DFT results

| compound | space group | functional | remark | ΔH_f [eV/atom] |
|---|---|---|---|---|
| monoclinic Zr8Ir3Rh3Co2 | Cm | DFT-PBEsol | - | -0.71 |
| monoclinic TaW3S4Se4 | Cm | rVV10 | - | -0.74 |
| YIr3 | C2/m | DFT-r2SCAN | - | -0.65 |
| WAl | P4/nmm | DFT-PBEsol | - | -0.10 |
| orthorhombic MgCd2SSe2 | Immm | DFT-PBEsol | - | -0.75 |
| rhombohedral Cs5AuP2 | R-3m | PET-OMAD-S (machine-learned potential) | - | -0.36 |
| YScPd | P-62m | DFT-HSE06 | doubtful: it includes the strain energy of another functional's geometry | -0.75 |
| triclinic AgAu5In4Sb4 | P-1 | SevenNet-l3i5 (machine-learned potential) | - | -0.15 |
| rhombohedral K8Na3Tl13 | R-3m | DFT-r2SCAN | - | -0.19 |
| monoclinic PdNi2Ge2 | Pm | DFT-PBEsol | - | -0.38 |
| cubic Hf4Zr4Ir4CoNi3 | P-43m | SevenNet-l3i5 (machine-learned potential) | - | -0.65 |
| Ag2Cu3In | Cm | SevenNet-l3i5 (machine-learned potential) | - | 0.06 |
| 6H-BaFeO3 | P63/mmc | optB88-vdW | doubtful: it includes the strain energy of another functional's geometry | -2.49 |
| scheelite lutetium vanadate | - | r²SCAN+D3(BJ)-ATM | doubtful: it includes the strain energy of another functional's geometry | -3.26 |
| monoclinic La2Zn2SiGe | C2/m | r²SCAN+SOC | doubtful: it includes the strain energy of another functional's geometry | -0.76 |
| rhombohedral BaCoF6 | R-3m | r²SCAN+rVV10 | - | -2.85 |